Computed values

Formula & Symmetry & Theory & Remark & Result \\
\hline
Ag6O8SSi & I41/amd & r2SCAN with spin–orbit coupling & The undoped crystal's own electrons and holes change the coefficient by 10 μV/K or more up to 10¹⁹ per cm³ at 300 K, up to 10²⁰ at 600 K and up to 10²⁰ at 900 K, and the second set's often at heavier doping and lower temperature too. Those values, of which some even have their sign reversed, hang on the gap, and on giving electrons and holes the same relaxation time. r2SCAN usually makes a gap too narrow. HSE06 gives these bands a gap of 0.90 eV & Seebeck coefficient along a at zero doping and T = 300 K -52 uV/K; Seebeck coefficient along a at zero doping and T = 600 K -53 uV/K; Seebeck coefficient along a at zero doping and T = 900 K -75 uV/K; undoped c-axis Seebeck coefficient at 300 K -137 uV/K; undoped c-axis Seebeck coefficient at 600 K -110 uV/K; undoped c-axis Seebeck coefficient at 900 K -118 uV/K \\
AlCu2InSe4 & I-4 & r2SCAN with spin–orbit coupling & The undoped crystal's own electrons and holes change the coefficient by 10 μV/K or more up to 10¹⁸ per cm³ at 600 K and up to 10¹⁹ at 900 K, and the second set's often at heavier doping and lower temperature too. Those values, of which some even have their sign reversed, hang on the gap, and on giving electrons and holes the same relaxation time. r2SCAN usually makes a gap too narrow. HSE06 gives these bands a gap of 1.42 eV & Seebeck coefficient α at 600 K without doping -425 uV/K; Seebeck coefficient α at 900 K without doping -275 uV/K \\